DFT results

At the DFT-r2SCAN level, an H atom (neighbours In at 1.86 Å (which has 5 O), In at 1.90 Å (5 O); nearest O at 2.35 and 2.46 Å) at an O vacancy with one H 4.0 Å away (charge 0; as H on metal; the missing O was bonded to 3 In and 1 Ga; the metals nearest to the vacant site are In at 1.8 Å, In at 1.9 Å, In at 2.5 Å, In at 3.3 Å and In at 3.4 Å) in a-In–Ga–Zn–O with cation ratio In:Ga:Zn = 4:1:1 (remark: not checked against measurements; a learned potential made the glass; it may ionize in a larger cell; this form is never the stable one in HSE06) shows an isotropic hyperfine coupling a_iso(¹H) of 17.8 MHz, a principal hyperfine parameter Aii of ¹H (smallest in magnitude) of 16.6 MHz, a ¹H hyperfine interaction along the principal axis of second-strongest coupling of 17.2 MHz and a ¹H hyperfine coupling tensor principal component (largest in magnitude) of 19.5 MHz.
According to LAK on r2SCAN geometries, an H atom (neighbours Ga at 1.63 Å (which has 4 O), Zn at 1.91 Å (4 O); nearest O at 2.35 and 2.44 Å) at an O vacancy with one H 3.2 Å away (charge 0; as H on metal; the missing O was bonded to 2 Ga and 1 Zn; the metals nearest to the vacant site are Ga at 1.8 Å, In at 1.9 Å, Zn at 1.9 Å, Ga at 3.2 Å and Ga at 3.3 Å) in a-In–Ga–Zn–O with cation ratio In:Ga:Zn = 2:1:1 (remark: not checked against measurements; a learned potential made the glass; this form is never the stable one in HSE06) has an isotropic hyperfine coupling a_iso(¹H) of 5.4 MHz, a principal hyperfine parameter Aii of ¹H (smallest in magnitude) of 4.0 MHz, a ¹H hyperfine interaction along the principal axis of second-strongest coupling of 4.6 MHz and a ¹H hyperfine coupling tensor principal component (largest in magnitude) of 7.6 MHz.
According to DFT-r2SCAN, an H atom (neighbours Zn at 1.69 Å (which has 4 O), In at 1.94 Å (5 O); nearest O at 2.39 and 2.48 Å) at an O vacancy with one H 3.0 Å away (charge 0; as H on metal; the missing O was bonded to 1 In, 1 Ga and 1 Zn; the metals nearest to the vacant site are Zn at 1.7 Å, In at 2.1 Å, Ga at 2.5 Å, Zn at 3.2 Å and Zn at 3.5 Å) in amorphous InGaZnO4 cooled from the melt at 270 K/ps (remark: not checked against measurements; a learned potential made the glass; this form is never the stable one in HSE06) has an isotropic hyperfine coupling a_iso(¹H) of 10.5 MHz, a principal hyperfine parameter Aii of ¹H (smallest in magnitude) of 9.6 MHz, a ¹H hyperfine interaction along the principal axis of second-strongest coupling of 9.7 MHz and a ¹H hyperfine coupling tensor principal component (largest in magnitude) of 12.2 MHz.
At the HSE06 on r2SCAN geometries level, an H atom (neighbours Ga at 1.72 Å (which has 4 O), In at 1.84 Å (4 O); nearest O at 2.38 and 2.42 Å) at an O vacancy with one H 3.9 Å away (charge 0; as H on metal; the missing O was bonded to 1 In and 2 Ga; the metals nearest to the vacant site are Ga at 1.8 Å, In at 1.8 Å, Ga at 2.3 Å, In at 3.3 Å and Ga at 3.5 Å) in amorphous In-Ga oxide (In:Ga = 1:5) (remark: not checked against measurements; a learned potential made the glass; this form is never the stable one in HSE06) shows an isotropic hyperfine coupling a_iso(¹H) of 2.4 MHz, a principal hyperfine parameter Aii of ¹H (smallest in magnitude) of 1.6 MHz, a ¹H hyperfine interaction along the principal axis of second-strongest coupling of 1.8 MHz and a ¹H hyperfine coupling tensor principal component (largest in magnitude) of 4.0 MHz.